We ran r2SCAN meta-GGA on Mo8Rh4Al3Ni in I4/mmm and found that its ρ_calc is 9.391 g/cc, its mean distance to the closest neighbouring atom is 2.692 Å, its lattice constant a is 5.427 Å, its c-axis lattice parameter is 15.84 Å, its average distance from Al to its 12 nearest neighbors is 2.759 Å and its average distance from Ni to its 12 nearest neighbors is 2.743 Å. When tetragonal Ta6AuSb in P-4m2, No. 115 is calculated with r2SCAN meta-GGA, the ρ_calc is 16.18 g/cc, the mean distance to the closest neighbouring atom is 2.680 Å, the lattice constant a is 5.246 Å, the c-axis lattice parameter is 10.47 Å and the average distance from Au to its 12 nearest neighbors is 2.925 Å. We ran r2SCAN meta-GGA on triclinic Sn2PbGe2STe4 in P1, No. 1 and found that its ρ_calc is 6.068 g/cc, its mean distance to the closest neighbouring atom is 2.773 Å, its lattice constant a is 4.523 Å, its b is 6.389 Å, its c-axis lattice parameter is 11.32 Å and its average Ge nearest-neighbor distance is 2.403 Å. We ran r2SCAN meta-GGA on orthorhombic Ni7Li5 in Pmm2, No. 25 and found that its ρ_calc is 5.379 g/cc, its mean distance to the closest neighbouring atom is 2.406 Å, its lattice constant a is 2.456 Å, its b is 7.548 Å, its c-axis lattice parameter is 7.419 Å and its average distance from Li to its 12 nearest neighbors is 2.588 Å. When BaSrMg2Ag2 in Fmm2 is calculated with r2SCAN meta-GGA, the ρ_calc is 4.504 g/cc, the mean distance to the closest neighbouring atom is 3.085 Å, the average distance from Ba to its 9 nearest neighbors is 3.630 Å and the average distance from Sr to its 9 nearest neighbors is 3.553 Å. When tetragonal Sc6Pd4CuAg in I4/mmm, No. 139 is calculated with r2SCAN meta-GGA, the ρ_calc is 6.606 g/cc, the mean distance to the closest neighbouring atom is 2.856 Å, the lattice constant a is 4.675 Å, the c-axis lattice parameter is 19.94 Å, the average distance from Cu to its 8 nearest neighbors is 2.892 Å and the average distance from Ag to its 8 nearest neighbors is 2.892 Å. When orthorhombic SnGeTe2 in Cmcm, No. 63 is calculated with r2SCAN+rVV10, the ρ_calc is 6.263 g/cc, the mean distance to the closest neighbouring atom is 2.870 Å, the lattice constant a is 6.139 Å, the b is 12.61 Å, the c-axis lattice parameter is 6.117 Å and the average distance from Ge to its 6 nearest neighbors is 3.041 Å. When orthorhombic TaTeSe3 in Ama2, No. 40 is calculated with r2SCAN meta-GGA, the ρ_calc is 7.305 g/cc, the mean distance to the closest neighbouring atom is 2.675 Å, the lattice constant a is 6.543 Å, the b is 8.568 Å, the c-axis lattice parameter is 8.848 Å and the average distance from Te to its 5 nearest neighbors is 2.932 Å. When orthorhombic Ta3Ti2Tl3 in Amm2, No. 38 is calculated with DFT (PBEsol), the ρ_calc is 13.91 g/cc, the mean distance to the closest neighbouring atom is 2.859 Å, the lattice constant a is 4.315 Å, the b is 7.780 Å, the c-axis lattice parameter is 8.904 Å and the average distance from Ti to its 12 nearest neighbors is 2.976 Å. We ran r2SCAN meta-GGA on orthorhombic K2Sr2STe2 in Immm, No. 71 and found that its ρ_calc is 3.477 g/cc, its mean distance to the closest neighbouring atom is 3.036 Å, its lattice constant a is 4.902 Å, its b is 7.089 Å, its c-axis lattice parameter is 14.86 Å and its average distance from K to its 2 nearest neighbors is 3.139 Å. We ran r2SCAN meta-GGA on monoclinic Sr4Hf2Ti2O11 in Pm, No. 6 and found that its ρ_calc is 6.347 g/cc, its mean distance to the closest neighbouring atom is 2.100 Å, its lattice constant a is 5.679 Å, its b is 5.662 Å, its c-axis lattice parameter is 7.968 Å and its β (conventional cell) is 90.28 °. We ran HSE06 hybrid DFT on monoclinic Rb3Lu2ScPo6 in C2/m, No. 12 and found that its ρ_calc is 6.869 g/cc, its mean distance to the closest neighbouring atom is 3.233 Å, its lattice constant a is 7.822 Å, its b is 13.55 Å, its c-axis lattice parameter is 9.075 Å and its β (conventional cell) is 106.7 °. We ran r2SCAN meta-GGA on tetragonal Ta2Co5NiAl4 in I4/mmm, No. 139 and found that its ρ_calc is 9.359 g/cc, its mean distance to the closest neighbouring atom is 2.471 Å, its lattice constant a is 3.943 Å, its c-axis lattice parameter is 18.78 Å, its average distance from Co to its 8 nearest neighbors is 2.532 Å and its average distance from Ni to its 8 nearest neighbors is 2.464 Å. When Ba5Cd6 in P-6m2 is calculated with r2SCAN meta-GGA, the ρ_calc is 5.655 g/cc, the mean distance to the closest neighbouring atom is 3.368 Å, the lattice constant a is 6.287 Å, the c-axis lattice parameter is 11.67 Å and the average distance from Cd to its 3 nearest neighbors is 3.089 Å. We ran r2SCAN meta-GGA on orthorhombic Sc8Sn2SeS5 in Immm, No. 71 and found that its ρ_calc is 4.334 g/cc, its mean distance to the closest neighbouring atom is 2.674 Å, its lattice constant a is 7.609 Å, its b is 7.731 Å, its c-axis lattice parameter is 10.89 Å and its average distance from Se to its 6 nearest neighbors is 2.670 Å. When orthorhombic Eu2BiSb2 in Immm, No. 71 is calculated with DFT (PBEsol), the ρ_calc is 8.460 g/cc, the mean distance to the closest neighbouring atom is 3.184 Å and the average distance from Eu to its 8 nearest neighbors is 3.321 Å.